First-principles data

crystal, symmetry, case, theory, remark, result
tetragonal Ti6C2O, "P42/mnm, #136", "(001) facet, 9.2 Å thick film", DFT-PBEsol, -, vacuum work function 3.3 eV
triclinic Mo2VS4, "P-1, #2", "Cr substituting for Mo (Cr_Mo), 1 out of 8", DFT-PBEsol, -, unit cell dimension a 3.145 Å; cell length b 5.926 Å; c-axis length 6.473 Å; average nearest-neighbor distance at the 6-coordinate dopant site 2.378 Å; volumetric strain based on volume per atom -0.694 %
rhombohedral Hg6CdTe7, "R3m, #160", -, hybrid DFT (HSE06), -, calculated electronic gap between occupied and empty levels 0.130 eV
tetragonal GaZn4Ba5, "P4/mmm, #123", "(110) facet, 8.5 Å thick film", DFT (r2SCAN), -, vacuum work function 2.5 eV
orthorhombic ZnCdO2, "Cmmm, #65", "neutral vacant O site (Va_O) (next to 2 Zn), 32-atom supercell, referenced to the pure elements", hybrid DFT (HSE06), doubtful: it includes the strain energy of another functional's geometry, formation energy 3.2 eV
cubic Cr23C6, "Fm-3m, #225", "Mn substituting for Cr (Mn_Cr) (3-fold site), 1 out of 23", DFT (r2SCAN), -, energy of substitution 0.1 eV
monoclinic Ge4SSe3, "P21/m, #11", "neutral S antisite on the Se site (S_Se) (site 2 of 3), 32-atom supercell, referenced to the pure elements", rVV10, -, formation energy -0.3 eV
trigonal ZrSc3Ge2C2, "P3m1, #156", -, DFT-PBEsol, -, electronic density of states near the Fermi level (within about 0.4 eV) 0.299 states/eV per atom
triclinic Re2W2SSe7, "P1, #1", "neutral W antisite on the Se site (W_Se) (site 3 of 7), 24-atom supercell, referenced to the pure elements", rVV10, -, formation energy 4.4 eV
tetragonal PdPt3Zr2Si4, "P-4m2, #115", "neutral vacant Si site (Va_Si) (site 2 of 3), 40-atom supercell", DFT (r2SCAN), -, electronic density of states near the Fermi level (within about 0.4 eV) 0.417 states/eV per atom
rhombohedral AuCa2O2Br, "R-3m, #166", "neutral vacant Au site (Va_Au), 24-atom supercell, referenced to the pure elements", DFT (LDA), doubtful: it includes the strain energy of another functional's geometry, formation energy 2.4 eV
InGa2AlO6, C2/c, "(001) surface, 10.4 Å film", HISS, -, calculated bandgap 4.2 eV
triclinic Al4W, "P1, #1", "Cu substituting for Al (Cu_Al) (site 5 of 7), 1 out of 24", r2SCAN+rVV10, -, electronic density of states near the Fermi level (within about 0.4 eV) 0.306 states/eV per atom
In5ScN6, Pmm2, -, DFT-PBEsol, doubtful: the gap is so narrow that the bands may be inverted, electron effective mass 0.08 m₀
half-Heusler IrNbGe, -, "neutral Ir antisite on the Ge site (Ir_Ge), 48-atom supercell", DD-r2SCANH, -, total magnetization of the cell 1 Bohr magnetons; highest spin magnetic moment among all atomic sites 0.405 Bohr magnetons
tetragonal Al3NiRh2, "P4/mmm, #123", "neutral vacant Al site (Va_Al) (14-fold site), 24-atom supercell, referenced to the pure elements", hybrid DFT (HSE06), doubtful: it includes the strain energy of another functional's geometry, formation energy 2.6 eV
tetragonal Ga3InBa2Ge4, "P-4m2, #115", -, DFT (r2SCAN), -, electronic density of states near the Fermi level (within about 0.4 eV) 0.323 states/eV per atom
rhombohedral AlCrGaInO6, "R3, #146", -, DFT (LDA), -, C33 310.4 GPa; C44 107.7 GPa; highest phonon frequency at q = 0 for the cell used in the calculation 689.5 cm⁻¹; highest spin magnetic moment among all atomic sites 2.441 Bohr magnetons; MAE (positive for easy axis) 0.005 meV/atom; magneto-crystalline anisotropy energy (MAE) per volume (positive values favour an easy axis) 0.082 MJ/m³
trigonal Mn2TiS6, "P-3m1, #164", -, hybrid DFT (HSE06), -, calculated largest eigenvalue gap in the neighborhood of the Fermi level 0.285 eV; calculated electronic gap between occupied and empty levels 0.285 eV; highest spin magnetic moment among all atomic sites 3.295 Bohr magnetons
orthorhombic PtGeS, "Pca21, #29", "(100) facet, 11.7 Å thick film", hybrid DFT (HSE06), -, calculated direct band gap 0.760 eV
monoclinic Ga2Cu4Au5, "C2/m, #12", "(100) facet, 4.3 Å thick film", DFT (r2SCAN), -, vacuum work function 4.7 eV
monoclinic CrSeI, "P21/m, #11", "2D slab, 2-layer slab", HSE12s, -, calculated bandgap 1.5 eV
monoclinic Sn2Ge2STe3, "Cm, #8", -, revPBE0, doubtful, energy at which optical absorption first reaches 10 per micrometre 1.386 eV; R(589 nm) 66.08 %; n(589 nm) 8.364; extinction coefficient at 589 nm 3.307; n(193 nm) 1.197; extinction coefficient at 193 nm 2.124
tetragonal Ga3CuGd, "I4mm, #107", "(100) facet, 8.2 Å thick film", DFT-PBEsol, -, mean distance to the closest neighbouring atom 2.543 Å; film thickness t from the outermost nuclear positions 6.450 Å; shortest nearest-neighbor distance 2.331 Å
triclinic Co2B2O5, "P-1, #2", -, hybrid DFT (HSE06), -, calculated largest eigenvalue gap in the neighborhood of the Fermi level 4.455 eV; calculated electronic gap between occupied and empty levels 4.455 eV; highest spin magnetic moment among all atomic sites 2.707 Bohr magnetons
Mn2Ge, -, "slab model of the (10-10) surface, roughly 14 Å in thickness, outermost Mn sites occupied by Ni", DFT (LDA), -, vacuum work function 5.1 eV
orthorhombic CuCo5Ti6, "Immm, #71", "(001) facet, 6.3 Å thick film", DFT-PBEsol, -, mean distance to the closest neighbouring atom 2.462 Å; film thickness t from the outermost nuclear positions 4.313 Å; shortest nearest-neighbor distance 2.366 Å
monoclinic Sn5Pd2La4, "C2/m, #12", "(110) facet, 4.3 Å thick film", DFT (r2SCAN), -, electronic density of states near the Fermi level (within about 0.2 eV) 0.813 states/eV per atom
Sb2Se2Te, R3m, -, HISS, -, calculated largest eigenvalue gap in the neighborhood of the Fermi level 0.688 eV; calculated electronic gap between occupied and empty levels 0.688 eV
monoclinic TiZr2Te6, "C2/m, #12", "2D slab, 2-layer slab", r2SCAN+D3(BJ), -, mean distance to the closest neighbouring atom 2.834 Å; out-of-plane distance between the outermost atoms 10.36 Å; average interlayer spacing 6.729 Å
HfZr3Nb, P-1, -, DFT-PBEsol, -, Debye characteristic temperature from elastic data 223.2 K
ZrSeTe, Cm, "sheet, 1 layer", r2SCAN+D3(BJ), -, ionisation energy 5.0 eV